| Crystal | Case | Functional | Remark | Result |
|---|---|---|---|---|
| bare Co(0001) | reaction [C2H5O]* + MoO2Cl2 → Cl* + [C2H5O]MoO2Cl at a full inhibitor layer of ethanol (bound by EtOH → C2H5O* + ½ H2; 5.4 per nm²), 1.47 nm² cell | rev-vdW-DF2//r2SCAN+rVV10 | not checked against measurements; the separated products may be too high | reaction energy from the separated reactants to the separated products -0.23 eV |
| Ru (0001), bare | reaction RuO4 → RuO4* (between the inhibitors) at a full inhibitor layer of butylphosphonic acid (bound by BuPO3H2 → PC4H10O3* + ½ H2; 5.7 per nm²), less one molecule per cell,, 1.57 nm² cell | r2SCAN+rVV10 | not checked against measurements; other bonds change too; the reference layer relaxed to a lower form | reaction energy to the adsorbed products, relative to the separated reactants -4.45 eV |
| surface reaction MoO2F2* + H* ⟶ MoO2F* + HF* on the Mo(110) slab | - | rev-vdW-DF2 | this method puts whole depositions too far uphill | reaction energy for separately adsorbed reactants and products 1.41 eV |
| decomposition of surface-bound Mo(PF3)3 to surface-bound Mo(PF3)2 and PF3 on silicon-terminated Mo3Si(110) | - | RPBE//rev-vdW-DF2 | this method puts whole depositions too far uphill | reaction energy for separately adsorbed reactants and products -0.10 eV |
| amorphous Si3N4 with 4.3 NH2 and 4.3 NH per nm², carrying the product of Mo(CO)6 → Mo(CO)5* + CO | reaction Mo(CO)5* + H2 → Mo(CO)4(H2)* + CO, 1.16 nm² cell | optB88-vdW//r2SCAN+rVV10 | not checked against measurements; its edge-sharing tetrahedra may be unusually reactive; one patch of a glass that a learned potential made; the slab has a lower form | reaction energy to the adsorbed products, relative to the separated reactants 0.85 eV; reaction energy from the separated reactants to the separated products 1.14 eV; product desorption energy 0.28 eV |
| reaction Al(dmap)(CH3)* → Al(dmap)* + CH3* on Cu(111) | dmap: 1-dimethylamino-2-propoxide | RPBE//rev-vdW-DF2 | this method puts whole depositions too far uphill | reaction energy for separately adsorbed reactants and products 0.30 eV |
| α-quartz SiO2(0001) surface with 9.7 geminal OH groups per nm² | etch step (*O)SiF3 + HCl(g) + H2O(g) → *OH + H2O(g) + SiClF3(g) (HCl breaking the last Si-O back bond, with H2O as the proton's relay; once the site has reacted with 1 HF), 1.44 nm² cell | HSE06-D3(BJ)//r2SCAN+rVV10 | not checked against measurements | reaction energy from separated reactants to separated products 0.68 eV; rxn energy (sep. reactants → sep. products, best site found) 0.24 eV; ΔE (separated reactants → adsorbed products) -0.65 eV |
| the reaction CH2CHCCHCHCHC* → CHCHCCHCHCHC* + H* on Rh(111) | - | RPBE//rev-vdW-DF2 | not checked against measurements | reaction energy for separately adsorbed reactants and products -0.02 eV |
| decomposition step of surface-bound cyclic CCHCH(O)CHCHCH to cyclic CCH(O)CHCCHCH plus adsorbed H on W(110) | - | optB88-vdW//rev-vdW-DF2 | not checked against measurements | reaction energy for separately adsorbed reactants and products 0.27 eV |
| bond cleavage in CH2N* yielding HCN* and H* on the Mo/N-terminated (001) facet of β-phase Mo2N | - | rev-vdW-DF2 | not checked against measurements | reaction energy for separately adsorbed reactants and products 0.01 eV |
| Al(CH3)3 dissociation into Al(CH3)2 and CH3 on the Al-terminated (110) surface of γ-TiAl | - | optB88-vdW//rev-vdW-DF2 | this method puts whole depositions too far uphill | reaction energy for separately adsorbed reactants and products 0.07 eV |
| Rh–ligand bond breaking in Rh(CH3CH(CH2)CH3)F2* to produce RhF2* + CH3CH(CH2)CH3* on the Al/Rh-terminated RhAl(110) slab | - | RPBE//rev-vdW-DF2 | this method puts whole depositions too far uphill | reaction energy for separately adsorbed reactants and products 0.46 eV |
| dissociation of adsorbed CH2C into adsorbed CHC and H on Pt(111) | - | RPBE//rev-vdW-DF2 | not checked against measurements | reaction energy for separately adsorbed reactants and products 1.04 eV |
| the reaction CHCCHCHC* → CCHCHC* + CH* on Si-terminated NbSi2(10-12) | - | r2SCAN+rVV10//rev-vdW-DF2 | not checked against measurements | reaction energy for separately adsorbed reactants and products -0.54 eV |
| H-covered Si(001)-2×1, with one Ge atom just under the site | reaction BH3(g) + H* → BH2* + H2(g) (exchange with a surface group; the two bonds swap partners) at a surface Si atom, 2.36 nm² cell | RPBE//r2SCAN+rVV10 | not checked against measurements; other bonds change too | reaction energy from separated reactants to separated products 0.02 eV |
| rebonded SB steps on clean Si(001)-(2×1) | reaction AsH2C(CH3)3(g) → AsHC(CH3)3* + H* (dissociative adsorption) at two neighbouring rebonded atoms at a step's foot (bare Si and bare Si), 4.73 nm² cell | r2SCAN+rVV10 | not checked against measurements; a structure isn't fully relaxed; the steps were kept buckled, though a level form with spins is lower in some methods | E_rxn (product vs. separated reactants) -2.81 eV |
| the reaction TiBr4* → TiBr3* + Br* on Si-terminated C49-TiSi2(021) (axes a < c < b) | - | r2SCAN+rVV10//rev-vdW-DF2 | this method puts whole depositions too far uphill; the surface itself rearranges | reaction energy for separately adsorbed reactants and products -1.75 eV |
| scission of CH2CNH* into CH2CN* and H* on the (011) face of IrSi terminated by Si (axes b < a < c) | - | RPBE//rev-vdW-DF2 | not checked against measurements | reaction energy for separately adsorbed reactants and products 0.28 eV |
| CCCCC(a) → CCCC(a) + C(a), IrAl(110), Al/Ir termination | - | rev-vdW-DF2 | not checked against measurements | reaction energy for separately adsorbed reactants and products 0.40 eV |
| amorphous phase of Ta3N5 | reaction Ta-N + H2O → Ta-OH + H-N of one molecule with one Ta-N bond, at one 1.91 Å bond picked as typical, with the attacked Ta bonded to 4 N, and the leaving N to 3 Ta at angles of 109° and 133° to the bond | rev-vdW-DF2 on r2SCAN+rVV10 geometries | the same calculation in r2SCAN+rVV10 missed its lab check on reaction energies; a learned potential made the glass; other bonds change too; the search is unsure in glasses with a metal; the molecule splits at another bond first; the attacked bond doesn't fully break | energy change on reaction, starting from the free gas and the gas-free glass (negative when favoured) -1.31 eV |
| elementary step RuCl2(CO)3* → RuCl(CO)3* + Cl* on the Ru/Si-terminated (110) surface of RuSi in the CsCl structure type | - | rev-vdW-DF2 | this method puts whole depositions too far uphill | reaction energy for separately adsorbed reactants and products -0.16 eV |
| amorphous Ta2O5 surface with an OH density of 4.7 nm⁻² | reaction O-H* + Hf(OiPr)4 → O-Hf(OiPr)3* + iPrOH (Hf(OiPr)4 = tetraisopropoxohafnium), 1.27 nm² cell | optB88-vdW//r2SCAN+rVV10 | not checked against measurements; one patch of a glass that a learned potential made; the path is probably at a poor site; the slab has a lower form | reaction energy to the adsorbed products, relative to the separated reactants -2.33 eV; reaction energy from the separated reactants to the separated products -1.65 eV; ΔE_rxn (separated reactants → separated products, surface annealed) -2.30 eV; product desorption energy 0.68 eV |
| amorphous MoO3 slab with a surface OH density of 4.1 per nm², modeling the native oxide on molybdenum | reaction Hf(NMe2)4 → Hf(NMe2)3* + NMe2* (Hf(NMe2)4 = tetrakis(dimethylamido)hafnium) at a full inhibitor layer of (dimethylamino)trimethylsilane (bound by SiMe3(NMe2) + H* → SiC3H9* + C2H7N; 2.7 per nm²), less one molecule per cell,, 1.46 nm² cell | rev-vdW-DF2//r2SCAN+rVV10 | not checked against measurements; one patch of a glass that a learned potential made | reaction energy to the adsorbed products, relative to the separated reactants -0.75 eV |
| PH_ad → H_ad + P_ad on RhSi(011) (MnP-type, Si-terminated, axes b < a < c) | - | rev-vdW-DF2 | not checked against measurements | reaction energy for separately adsorbed reactants and products -0.15 eV |